Simulation summary

| Compound | Symmetry | Functional | Remark | Electron effective mass m* [m₀] |
|---|---|---|---|---|
| CsGeFBr2 | P21/m | WC | doubtful | 0.55 |
| C₂MnN₂SSe | Cm | r²SCAN+rVV10 | not the ground state; doubtful | 1.16 |